According to PET-OMat-S (machine-learned potential), Ta₃Mo₂Fe in P4/mmm (remark: without LO-TO splitting) has an ω_max(Γ) of 238 cm⁻¹.
According to PET-OMat-S (machine-learned potential), WMo₂Cr in P4mm (remark: without LO-TO splitting) has an ω_max(Γ) of 284 cm⁻¹.